Calculated properties

Na2MnSnI6 (R3)
functional: rSCAN
remark: doubtful: it includes the strain energy of another functional's geometry
formation energy from the elements: -1.09 eV per atom

In3AlS6 (Cm), at 2 GPa
functional: mTASK
theoretical minimum direct band gap: 1.886 eV

Mg2Cd2Zn2Se5S (C2)
functional: DFT (PBEsol)
CBM effective mass: 0.12 m0

epsilon-Mn4N, ε = +1.5% along [001], all other strain components zero
functional: DFT (r2SCAN)
lowest zone-centre optic mode frequency (negative when imaginary): 188.3 cm⁻¹